First-principles data

According to HSE06 ΔSCF on r2SCAN+rVV10 geometries, a C atom (in C7H13HfN2; bonded to 3 H and N; one of 2 alike) of the adsorbed product of the step O-Hf(C5H5)(NMe2)2* + NH3 → O-Hf(C5H5)(NH2)(NMe2)* + HNMe2 (earlier: HfCp(NMe2)3 binds at O-H and loses NMe2 as HNMe2) on α-cristobalite SiO2(101) surface with 4.9 single silanol groups per nm² (surface coverage 0.61 nm⁻²) (remark: its lab check passed, but had no case like this; the product may have lower forms) has a core-level C 1s binding energy (from the vacuum level of the adsorbate-free surface, calibrated to one measured line) of 291.22 eV.

According to r2SCAN ΔSCF on r2SCAN+rVV10 geometries, a C atom (in C3H9Si; bonded to 3 H and Si; one of 3 alike) of reacted SiMe3Cl (split into C3H9Si (on O) and Cl (on Hf)) on hydroxylated monoclinic HfO2(-111), with 2.3 terminal OH and 2.3 bridging OH per nm² (coverage 0.76 per nm²) (remark: its lab check passed, but had no case like this; other products may be lower) has a core-level C 1s binding energy (from the vacuum level of the adsorbate-free surface, calibrated to one measured line) of 289.29 eV.

At the r2SCAN ΔSCF on r2SCAN+rVV10 geometries level, a C atom (in C4H11OSi; bonded to 3 H and C) of reacted SiMe3(OEt) (split into C4H11OSi (on Ru) and CH3 (on Ru)) on bare Ru(0001) (coverage 0.99 per nm²) (remark: its lab check passed, but had no case like this; other products may be lower; the hole is probably overscreened in this small cell; a charge-transfer final state, so the main line may lie higher) shows a core-level C 1s binding energy (from the Fermi level, calibrated to one measured line) of 284.88 eV.

At the RPBE ΔSCF on r2SCAN+rVV10 geometries level, a C atom (bonded to 2 N, and to 3 Mo of the surface) of intact adsorbed 1,3-dimethylimidazol-2-ylidene on clean Mo(110) (surface coverage 0.89 nm⁻²) (remark: its lab check passed, but had no case like this) shows a core-level C 1s binding energy (from the Fermi level, calibrated to one measured line) of 284.85 eV.